formula & symmetry & case & method & remark & result \\
\hline
rhombohedral Cr$_3$MnSi$_4$ & #146 & -1.6% (0001) biaxial strain & LAK & doubtful & net magnetic moment μ 0.69 μ_B/atom \\
orthorhombic BrClTi & #70 & - & PBE & - & cell volume per atom 22.7 A^3/atom \\
tetragonal PbSe$_5$Sn$_4$ & #139 & [100] axis strained uniaxially by +2.4% & PBE & - & strain-induced change in total energy 2.533 meV per atom; uniaxial stress (tension positive) 1.157 GPa \\
trigonal Ag$_7$In$_3$ & #156 & -2.25% (0001) biaxial strain & PBE+D3(BJ) & - & cell volume per atom 18.6 A^3/atom \\